F$_6$MoV [R$\bar{3}$, rhombohedral]
functional: MVS
largest local spin magnetic moment μ$_{spin}$: 2.551 μB

alpha-tungsten trioxide [P4/ncc, tetragonal]
functional: optB88-vdW
remark: doubtful: the cell's symmetry or starting geometry may have kept it from a lower structure
directionally averaged hole effective mass (harmonic mean): 1.620 m₀

CuNiRu [Imm2, orthorhombic], uniaxial strain ∥ [010]: +1.6%
functional: r2SCAN
unit-cell edge length a: 2.516 angstrom
lattice parameter b: 3.695 angstrom
unit-cell parameter c: 7.740 angstrom
D$_{calc}$: 10.30 g/cm^3
average distance from each atom to its closest neighbor: 2.516 angstrom
minimum first-shell distance around Cu: 2.516 angstrom

AlGaP$_2$Se$_4$Te$_4$ [P1, triclinic]
functional: PBEsol
directionally averaged hole effective mass (harmonic mean): 0.305 m₀

CaCu$_2$Sn$_2$ [I4/mmm, tetragonal]
functional: PBEsol
lowest ω$_{opt}$(Γ) (< 0 if imaginary): -43.08 cm⁻¹

P8Se11S [P1]
functional: MACE-MPA-0+D3(BJ) (machine-learned potential)
average volume per atom: 24.9 Å³/atom

GaMnRu$_2$ [R$\bar{3}$m, rhombohedral]
functional: r2SCAN
total magnetic moment per atom: 0.00 μB/atom

bismuth tungstate (Bi$_2$WO$_6$) [C2/m, monoclinic], -2% equibiaxial strain in (100)
functional: PBEsol
electron effective mass m*: 1.87 m₀

O$_8$P$_2$Zn$_3$ [P$\bar{1}$, triclinic], uniaxial strain ∥ [010]: -1.5%
functional: r2SCAN
directionally averaged hole effective mass (harmonic mean): 1.716 m₀
strain-induced change in total energy: 0.600 meV per atom
tension-positive uniaxial stress: -1.119 GPa

As$_2$CsSe$_7$V [C2, monoclinic]
functional: MACE-MPA-0 (machine-learned potential)
average volume per atom: 32.5 Å³/atom

Al$_4$Co$_5$Ti [P4/mmm, tetragonal]
functional: SevenNet-l3i5 (machine-learned potential)
lowest ω$_{opt}$(Γ) (< 0 if imaginary): 83.70 cm⁻¹

cinnabar-type mercury selenide [P3$_2$21, trigonal]
functional: LDA (VWN)
electron effective mass m*: 1.34 m₀
experiment: HgSe (zinc blende, F-43m): electron mass 0.03 m_e